{"compound": "Si(100)-(2×1), with one OH and one H on each dimer, and every OH on the same side of the row", "system": "Cl atom (bonded to In; one of 3 alike) of intact adsorbed InCl3, coverage 0.85 per nm²", "method": "r2SCAN ΔSCF on r2SCAN+rVV10 geometries", "remark": "not checked against measurements; the surface is metastable, as it has a lower form", "Cl 2p3/2 binding-energy shift excluding final-state relaxation, relative to Cl bound to In in gaseous InCl3 [eV]": -1.08}